When Ga₃FeCu₂O₈ (C2/m) is calculated with r²SCAN+U, the mean atomic volume is 10.3 Å3/atom.
We ran r²SCAN+rVV10 on chalcopyrite lithium indium telluride (I-42d) and found that its mean atomic volume is 32.7 Å3/atom.